## NbSi2 (P6222), dissolved Sb, rich limits set by the pure elements or spontaneous vacancies, ignoring other compounds
r2SCAN results
remark: this method missed its lab check
equilibrium Ea for Si-vacancy-assisted diffusion from the ground-state site, Nb-rich: 2.15 eV
equilibrium Ea for Si-vacancy-assisted diffusion from the ground-state site, Si-rich: 2.95 eV

## silicon dangling bond (three oxygen neighbors) with added sulfur near the interface between SiO₂ and the polar faces of 4H-SiC, 4.6 Å into the amorphous SiO2 from interface 1, the Si face, (0001), of 4H-SiC against SiO2
HSE06 results
remark: one site in one model
net spin magnetic moment in charge state -1: 0.00 μ_B
shortest bond distance from the S atom, to a neighbouring Si, charge state -1: 1.987 Å
IAO atomic charge of S for the defect in charge state -1: -0.75 e

## clean Co(0001) surface, C atom (bonded to 2 H, C and Al; C-C 1.53 Å, C-Al 2.03 Å) of intact adsorbed AlEt3, coverage 1.19 per nm²
r2SCAN ΔSCF on r2SCAN+rVV10 geometries results
remark: its lab check passed, but had no case like this; partly dissociated, with a bond stretched by over 18%; at best metastable, as a reacted form is lower
EB(C 1s) (EF = 0, calibrated to one experimental line): 283.18 eV

## gas-phase dissociation Mo(vtms)(CO)4 → Mo(vtms)(CO)3 + CO, vtms: vinyltrimethylsilane
ωB97M-V//ωB97X-D3(BJ) results
remark: not checked against measurements; a structure keeps a stray imaginary mode
bond dissociation energy at 0 K: 1.15 eV

## dissociation of adsorbed CH₃CH(CH₃)OH into adsorbed CH₃CH(CH₃)O and H on CH₂CHCH₂-precovered Ru(0001) (2.9 CH₂CHCH₂ per nm²), 1.02 nm² cell
harmonic transition-state theory on optB88-vdW//rev-vdW-DF2 results
remark: the same calculation in rev-vdW-DF2 missed its lab check on clean surfaces' barriers; any barrier to entering the layer is left out; may be too fast, as any rise to the separated fragments isn't counted
log10 of the reactive sticking probability at 300 °C, assuming no blocking by the layer: -0.3

## interfacial O-vacancy–NH complex at the Al₂O₃/Si(001) heterojunction, 0.2 Å into the amorphous Al2O3 from interface 1, the upper (001) face of Si against Al2O3
HSE06 results
remark: one site in one model; not checked against measurements
binding energy (positive if bound) relative to a free NH radical, charge 0 before and after: 5.33 eV
binding energy (positive if bound) relative to a free NH radical, Fermi level at the VBM of Si: 5.33 eV
NH binding energy vs. the free radical, positive when bound, EF at Si mid-gap: 5.33 eV
binding energy relative to an isolated NH radical (positive if bound), EF at the Si conduction-band minimum: 5.33 eV

## amorphous In-Ga-Zn-O (In:Ga:Zn = 2:3:1), In atom (neighbours O at 2.11, 2.12, 2.17, 2.27 and 2.30 Å; H at 1.98 Å; nearest metal In at 3.18 Å; 1.97 Å from the defect) at an O vacancy holding one H (charge +1; as H on metal; the missing O was bonded to 3 In; nearest metals In at 2.0 Å, In at 2.1 Å, In at 2.4 Å, Ga at 3.1 Å and Zn at 3.3 Å)
r2SCAN results
remark: not checked against measurements; a learned potential made the glass; without the cell's charged background, about 0.2 eV higher per unit of positive charge; with the core hole its sign may differ
In 1s BE shift (initial state only) vs. mean In BE of the defect-free film: 0.13 eV
initial-state contribution to the In 1s binding energy shift, referenced to the same atom with no defect present: 0.42 eV

## Ca/Sn co-substituted GaN in the layered hexagonal phase, kept flat, with cation-site fractions of 16.7% and 16.7%, respectively, stress-free, one quasi-random Ga32Ca8Sn8N48 cell
r2SCAN+rVV10 results
mean qB(Ga): 1.65 e
mean qB(Ca): 1.44 e
mean qB(Sn): 2.08 e
mean qB(N): -1.69 e